First-principles data

Formula, Space group, experiment, Method, Result
K2Np2O7, Imma, K2Np2O7 (phase not stated): formation enthalpy = -2932 kJ/mol (298.15 K), r2SCAN, energy of formation -2.90 eV/atom
Fe2HfGe, Fm-3m, -, r2SCAN, mean electron mass 1.80 m_e
Pr2Sn2O7 (praseodymium stannate), Fd-3m, -, r2SCAN, "electrons per atom (filled shells, Pr 5d) 1.2; band centre from the valence band top (filled shells, Pr 5d) -2.20 eV; electrons per atom (filled shells, Sn 5s) 0.7; band centre from the valence band top (filled shells, Sn 5s) -5.92 eV; electrons per atom (filled shells, Sn 5p) 0.9; band centre from the valence band top (filled shells, Sn 5p) -3.30 eV"
Pd7Bi3, C2/m, -, r2SCAN, states at the Fermi level 0.48 per eV per atom
BaCaRu2Ge2, P4mm, -, r2SCAN, field gradient Vzz (Ba) -6.86 ×10²¹ V/m²; field gradient's asymmetry (Ba) 0.00; quadrupole coupling size (Ba) 39.2 MHz; highest NQR line (Ba) 19.6 MHz; field gradient Vzz (Ca) 0.26 ×10²¹ V/m²; field gradient's asymmetry (Ca) 0.00
Sc2Mg5In, Amm2, -, r2SCAN, interband ε2 (3 eV) 11; interband ε2 (5 eV) 4.9
Rb2Pu2O5, P4/mmm, -, r2SCAN, electron mass (in the ab plane) 3.8 m_e
K2HgGeCl6, R3, -, r²SCAN+rVV10, electron density of states mass 0.78 m_e; effective density of conduction states at 300 K 1.7e+19 per cm³; distance to the next conduction band 3.06 eV; hole mass 0.67 m_e; hole density of states mass 2.5 m_e; effective density of valence states at 300 K 1e+20 per cm³
Ag2Pd3Se6, C2/m, -, r2SCAN, energy of formation -0.24 eV/atom
AlCrSbO6, P4_2nm, -, r²SCAN+U, elastic constant (C11) 319 GPa; elastic constant (C12) 193 GPa; elastic constant (C13) 156 GPa; elastic constant (C33) 483 GPa; elastic constant (C44) 86.8 GPa; elastic constant (C66) 235 GPa
Ti2TaRh, P4/mmm, -, r2SCAN, resistivity times mean free path along worst axis 23.1 ×10⁻¹⁶ Ω m²
Li3Tl3HgBr8, R-3m, -, r²SCAN+rVV10, nearest neighbours (Li–Br) 2.76 Å; nearest neighbours (Hg–Br) 2.83 Å; nearest neighbours (Tl–Br) 3.28 Å
C28H32NiP2S2, P-1, -, r²SCAN+rVV10 shifted to the HSE06 gap, onset of direct absorption at 1 per μm 3.68 eV; theoretical onset above band gap 0.39 eV; onset of direct absorption at 10 per μm 3.74 eV; direct absorption at 589 nm 0.00 per μm; efficiency of an ideal solar cell 0.5 μm thick by direct absorption 0.7 %
Cu2MgMn3O8, P4332, -, r²SCAN+U, electron density of states mass 2.5 m_e; effective density of conduction states at 300 K 9.7e+19 per cm³; distance to the next conduction band of its spin 0.00 eV; distance to the conduction bottom of the other spin 1.32 eV; hole mass 3.2 m_e; hole density of states mass 3.7 m_e
YAg2SbSe4, P2/m, -, r2SCAN, electron density of states mass 0.34 m_e; effective density of conduction states at 300 K 5e+18 per cm³; distance to the next conduction band 1.36 eV; hole mass 0.20 m_e; hole density of states mass 0.29 m_e; effective density of valence states at 300 K 4e+18 per cm³
Mg5NiAg4, P4/mmm, -, r2SCAN, field gradient Vzz (Ni) -0.02 ×10²¹ V/m²